DFT results

* InP (F-43m) with Hg on 3.12% of the In sites (6.1×10²⁰ cm⁻³), periodic array of neutral dopants, at the undoped r2SCAN+rVV10 lattice, no spin-orbit coupling: TASK on r²SCAN geometries (remark: the same calculation in HSE06 missed its lab check) blue shift of the absorption edge 0.219 eV, hole effective mass from the plasma frequency 0.503 m_0, bare plasma energy 1.30 eV
* γ-polytype InSe (R3m) where Si occupies 3.12% of the In sites, dopant density 5.3 × 10²⁰ cm⁻³, bulk layered crystal, periodic array of neutral dopants, site beside 3 Se and 1 In (in its layer's upper half, along z), at the undoped r2SCAN+rVV10 lattice, site symmetry 3m, no spin-orbit coupling: TASK on r²SCAN+rVV10 geometries (remark: the same calculation in HSE06 missed its lab check; another form is close in energy, and other methods may prefer it) optical bandgap increase with EF raised rigidly in the undoped host bands to give the same electron count 0.831 eV, electron effective mass from the plasma frequency (undoped host, rigid bands, same n) 0.398 m_0, unscreened plasma energy of the undoped host in the rigid-band approximation at the same electron concentration 1.36 eV
* ZnO (hexagonal, P63mc) with 6.25% Ti occupancy on the Zn site (2.6×10²¹ cm⁻³), periodic array of neutral dopants, at the undoped r2SCAN lattice, site symmetry m, no spin-orbit coupling: TASK on r²SCAN geometries (remark: the same calculation in HSE06 missed its lab check; another form is close in energy, and other methods may prefer it) optical bandgap increase with EF raised rigidly in the undoped host bands to give the same electron count 1.948 eV, electron effective mass from the plasma frequency (undoped host, rigid bands, same n) 0.559 m_0, unscreened plasma energy of the undoped host in the rigid-band approximation at the same electron concentration 2.55 eV
* γ-polytype InSe (R3m) where Cl occupies 3.12% of the Se sites, dopant density 5.3 × 10²⁰ cm⁻³, bulk layered crystal, periodic array of neutral dopants, site beside 3 In (in its layer's upper half, along z), at the undoped r2SCAN+rVV10 lattice, no spin-orbit coupling: r²SCAN on r²SCAN+rVV10 geometries (remark: the same calculation in HSE06 missed its lab check; the sampled k-points may miss some valleys) optical band gap widening (undoped host, same electron concentration, jellium background) 0.875 eV, optical effective mass of the undoped host with the same number of electrons added in a jellium background 0.344 m_0, Drude plasma frequency of the pristine host with the same electron concentration and a uniform compensating background 1.46 eV
* germanium (space group Fd-3m) with a substitutional beryllium concentration of 1.4×10²¹ atoms/cm³ (3.12 at.%), periodic array of neutral dopants, at the undoped r2SCAN lattice, no spin-orbit coupling, conduction band edge taken at L: TASK on r²SCAN geometries (remark: the same calculation in HSE06 missed its lab check) Moss–Burstein shift from rigid-band doping of the pure host to the same hole concentration 1.384 eV, Drude effective mass for an equal density of holes in the rigid bands of the undoped host 0.341 m_0, unscreened ħω_p (undoped host, rigid bands, same hole concentration) 3.32 eV
* Sn-substituted GaSb (F-43m, 3.12% Sn occupancy on the Ga site, 5.5×10²⁰ cm⁻³), periodic array of neutral dopants, at the undoped r2SCAN+rVV10 lattice, no spin-orbit coupling: LAK on r²SCAN geometries (remark: the same calculation in HSE06 missed its lab check; the sampled k-points may miss some valleys) optical band gap widening (undoped host, same electron concentration, jellium background) 0.494 eV, optical effective mass of the undoped host with the same number of electrons added in a jellium background 0.178 m_0, Drude plasma frequency of the pristine host with the same electron concentration and a uniform compensating background 2.06 eV
* GaAlAs2:Se (P-4m2, 6.25% of As sites, [Se] = 1.4×10²¹ cm⁻³), ordered alloy, periodic array of neutral dopants, at the undoped r2SCAN lattice, no spin-orbit coupling: LAK on r²SCAN geometries (remark: the same calculation in HSE06 missed its lab check) optical bandgap increase with EF raised rigidly in the undoped host bands to give the same electron count 0.372 eV, electron effective mass from the plasma frequency (undoped host, rigid bands, same n) 0.386 m_0, unscreened plasma energy of the undoped host in the rigid-band approximation at the same electron concentration 2.21 eV
* InAs (F-43m) with Ca on 1.56% of the In sites (2.8×10²⁰ cm⁻³), periodic array of neutral dopants, at the undoped r2SCAN+rVV10 lattice, no spin-orbit coupling: r2SCAN (remark: the same calculation in HSE06 missed its lab check) blue shift of the absorption edge 0.286 eV, hole effective mass from the plasma frequency 0.523 m_0, bare plasma energy 0.856 eV